HSE06 predicts that CaPbZrTiO$_6$ (P4mm) has a calculated E$_{gap}$ of 3.33 eV.
PBE predicts that calcium chromium germanide (CaCr$_2$Ge$_2$) (Fddd) has a unit-cell edge length a of 6.057 Å, a unit-cell parameter b of 10.40 Å and a cell parameter along the c axis of 12.55 Å.
PBEsol predicts that CoNi$_3$GeSi$_3$ (Pm) has a shortest Ge–neighbor distance in the first coordination shell of 2.311 Å and a d$_{max}$ from Ge to its first coordination shell of 2.658 Å.
PBEsol gives PbMgSeTe (R3m) a cell volume per atom of 26.9 A^3/atom.